Calculated properties

According to harmonic transition-state theory on optB88-vdW//rev-vdW-DF2, H2_ads → 2 H_ads on Ru(0001) (C2H5 precoverage = 3.9 nm⁻²) (1.02 nm² cell) (remark: the same calculation in rev-vdW-DF2 missed its lab check on clean surfaces' barriers; any barrier to entering the layer is left out) has a log10 of the reaction probability per collision from the gas (300 °C, if the layer doesn't block it) of 0.0.
According to r2SCAN+rVV10//rev-vdW-DF2, HCOOH adsorbed on Rh(100) (remark: the same calculation in rev-vdW-DF2 missed its lab check) has an adsorption energy (negative if bound) of -0.98 eV and a formation energy (against H2O(g), CH4(g) and H2(g)) of 1.28 eV.
At the LAK ΔSCF on r2SCAN geometries level, an O atom (of a hydroxyl; neighbours Ga at 1.86 Å (which has 4 O), In at 2.11 Å (6 O); H at 0.986 Å; 0.99 Å from the defect) at interstitial H (charge -1; as a hydroxyl; nearest metals Ga at 2.2 Å, Ga at 2.4 Å, In at 2.7 Å, In at 3.0 Å and Ga at 3.2 Å) in amorphous In-Ga oxide (In:Ga = 1:5) (remark: a learned potential made the glass; metals trap two of the electrons, and in HSE06 such forms are almost never as stable as charge +1; includes a lasting rearrangement of the glass; without the cell's charged background, about 0.2 eV higher per unit of positive charge) shows a core-level O 1s binding-energy shift (relative to its element's mean in the defect-free film) of 0.76 eV.
At the LAK on r2SCAN geometries level, a Ga atom (bonded to 4 O; 3.57 Å from the defect) at an O vacancy (charge +2; the missing O was bonded to 1 In, 2 Ga and 1 Zn; nearest metals Ga at 1.9 Å, Zn at 2.2 Å, In at 2.3 Å, Ga at 2.4 Å and Ga at 3.5 Å) in amorphous In-Ga-Zn oxide (In:Ga:Zn = 1:4:1) (remark: such values missed their lab check; a learned potential made the glass; includes a lasting rearrangement of the glass) shows a quadrupole coupling C_Q of ⁷¹Ga of 14.3 MHz.
At the B2GP-PLYP-D3(BJ)//ωB97X-D3(BJ) level, the reaction Y(OAc)3(g) + e⁻ → Y(OAc)2⁺(g) + OAc⁻(g) + e⁻ (remark: not checked against measurements) shows a thermochemical threshold energy at 0 K of 8.20 eV.
According to r2SCAN molecular dynamics, the recoil ejection of HfF3 from the surface of (001) face of monoclinic HfO2, reconstructed while bare and then modified by replacing O with 2 F at 2.8 per nm² (kick along the outward normal to the group HfF3 as a whole with ligands that it shared with its neighbours, which has 4 Hf-O and 3 F-Hf bonds to the surface and whose Hf lies 1.60 Å below the highest atom, 1.06 nm² cell at 0 K, one trajectory after a recoil of 30.52 eV) has a rise of the HfF3 (at 92.49 fs) of 3.55 Å, a rise of the HfF3 (at 109.76 fs) of 4.04 Å, a rise of the HfF3 (at 129.3 fs) of 4.55 Å, a rise of the HfF3 (at 148.64 fs) of 5.02 Å, a rise of the HfF3 (at 173.13 fs) of 5.55 Å and a rise of the HfF3 (at 197.13 fs) of 6.01 Å.
According to PBE0-D3(BJ)/SMD//B3LYP-D4, the reaction in water with H2O and SnF3(OSi(OH)3) as reactants and Si(OH)4 and SnF3(OH) as products (undissociated molecules at 1 mol/L in pure water, no explicit solvent) (remark: checked against only a few measurements) has a Gibbs energy of reaction at 25 °C of -14.0 kJ/mol.
According to r2SCAN, scandium substituting for silicon neighboring a vacant carbon site in 4H-silicon carbide in P6_3mc, hexagonal (on the hexagonal site of C and the quasi-cubic site of Si, net spin 1 μB at charge 0 and 0 μB at charge -1) (remark: the spin is unsure; this method missed its lab check) has a transition level above valence band (0/-1) of 1.70 eV and a transition level below conduction band (0/-1) of 0.91 eV.
At the r2SCAN+rVV10 level, Ru/Hf(0001) (single adatom, B step, triangular microfacet) (remark: the adatom is metastable, as it's lower once it enters or rearranges the surface; the slab's magnetism may be an artefact) shows an energy at the step's foot relative to the terrace of -1.007 eV.
At the r2SCAN+rVV10 level, polar Pca2₁ HfO2 with cation-site fractions of 6.25% Y and 6.25% Nb (clamped to the polar phase's (001) plane at +2% biaxial strain, in its own lowest orientation, one quasi-random Hf28Y2Nb2O64 cell) (remark: not checked against measurements) shows a shortest edge of the pseudocubic cell of 4.973 Å, a middle edge of the pseudocubic cell of 5.131 Å and a longest edge of the pseudocubic cell of 5.345 Å.
According to r2SCAN+rVV10, one Ar atom on free-standing monolayer 1H-MoS2 with a vacancy of one Mo and three of its S neighbours (cut from the upper face) (at the transition state for passing through) (remark: the defect has reconstructed, with an atom moved to another site; within the noise) has an imaginary wavenumber along the path with the sheet held still of 95 cm-1.
According to PBE0-D3(BJ)/SMD//B3LYP-D4, F⁻ attack on SiH(SiH3)2–H (molecular model of silicon) in water with rupture of the Si–H bond (6 further explicit waters, etchant at 1 mol/L, associative path) (remark: this method missed its lab check) has a Gibbs energy barrier at 25 °C (largest rise from the reactants or any minimum reached first) of 104.6 kJ/mol and a log10 of the Eyring rate per bond in s⁻¹ (25 °C, 1 mol/L of etchant) of -5.5.